Calculated properties

Ca2In8Bi (P4/mmm) by DFT-r2SCAN => absolute value of eQV_zz/h at the bismuth nucleus 353 MHz, highest ν_NQR(Bi) 58.8 MHz